First-principles data

1. Sr single atom on freestanding 1H-MoS2 (monolayer) with a 21.8° tilt grain boundary of 5-7 dislocation cores and Mo-Mo bonds, adsorption minimum, periodically repeated 120-atom sheet: HSE06+rVV10 on r2SCAN+rVV10 geometries (remark: the cell has a second, opposite boundary) HOMO energy referenced to vacuum at the atom-bearing face -5.20 eV, lowest unoccupied eigenvalue aligned to the electrostatic vacuum potential on the atom's side -4.50 eV